- InSiAsSe [R3m]: HSE06 with spin-orbit coupling where it matters, averaged at 300 K, over all directions mean hole mass in HSE06 0.34 mₑ
- Zr4N3 [P4/mmm], (101) face: r2SCAN meta-GGA surface energy 1.99 J/m2